HSE predicts that missing O atom near the interface of amorphous ZrO2 with amorphous Al2O3 (d = 2.0 Å from interface 1 into a-ZrO2, local coordination 3 × Zr) (remark: one site in one model; the glass itself may hold the carrier; the defect moves or rebonds away from this site; not converged with the cell's size; a lower structure may be missing; this method missed its lab check) has a +2/0 CTL referenced to the VBM of amorphous ZrO2 of 4.30 eV, a conduction band minimum of amorphous ZrO2 minus the (+2/0) charge transition level of 0.77 eV, a +2/0 CTL referenced to the VBM of amorphous Al2O3 of 4.34 eV and a conduction band minimum of amorphous Al2O3 minus the (+2/0) charge transition level of 1.10 eV.
TASK gives interstitial O near the interface of amorphous ZrO2 on amorphous SiO2 (0.6 Å into the amorphous ZrO2 from interface 1, bonded to 2 O at charge +2, bonded to 2 Si + 1 Zr at charge -2) (remark: one site in one model; a metastable level in HSE06; includes a wider rearrangement of the stack; the defect moves or rebonds away from this site; not converged with the cell's size; an unsure charge correction; its depth differs with its charge; the same calculation in HSE06 missed its lab check) a -1/-2 CTL referenced to the VBM of amorphous ZrO2 of 0.20 eV.